optB88-vdW//r²SCAN+rVV10 run on bare (0001) face of cobalt, reaction HfCl4 → HfCl3* + Cl* at a full inhibitor layer of acetylacetone (enol) (bound by Hacac → C5H7O2* + ½ H2; 2.7 per nm²), A = 1.47 nm² per cell (remark: not checked against measurements; the inhibitors move aside, over an unknown barrier) finished: ΔE, separated reactants → adsorbed products = -1.02 eV